MoNi2B [Pnma, no. 62] was studied in r2SCAN, where its ΔHf equals -0.23 eV per atom. MgNiO3 [R-3] was studied in r2SCAN, where its ΔHf equals -1.74 eV per atom. NbZn2Al [P4/mmm, no. 123] was studied in r2SCAN, where its ΔHf equals -0.33 eV per atom. Li2PtSn [F-43m] was studied in PBEsol, where its ΔHf equals -0.65 eV per atom. Within HSE06, BaHgO2 [R-3m, no. 166] is found to have a ΔHf of -1.66 eV per atom. La4Ge3 [I-43d, no. 220] was studied in r2SCAN, where its ΔHf equals -0.98 eV per atom. Within r2SCAN+rVV10, CsSnSb [P212121] is found to have a ΔHf of -0.40 eV per atom. ZnBeGe2N4 [Pmn21, no. 31] was studied in r2SCAN+rVV10, where its ΔHf equals -0.59 eV per atom. BaZr(BO3)2 [R-3, no. 148] was studied in r2SCAN, where its ΔHf equals -3.18 eV per atom. Na2Cu2S2Br [R-3m] was studied in r2SCAN+rVV10, where its ΔHf equals -0.95 eV per atom. Within r2SCAN, LuAl3O6 [R3, no. 146] is found to have a ΔHf of -3.36 eV per atom. Within r2SCAN, Ti4AlGeC2 [P-6m2, no. 187] is found to have a ΔHf of -0.84 eV per atom. Within r2SCAN, CsCl-type ZrZn is found to have a ΔHf of -0.32 eV per atom. Within r2SCAN+rVV10, Al(N3)Cl2 [C2/m, no. 12] is found to have a ΔHf of -0.75 eV per atom. Within r2SCAN+rVV10, Rb2Ca2SbAs [P4mm, no. 99] is found to have a ΔHf of -1.01 eV per atom. Pb2TeI2 [P-3m1, no. 164] was studied in vdW-DF3-opt2, where its ΔHf equals -0.52 eV per atom.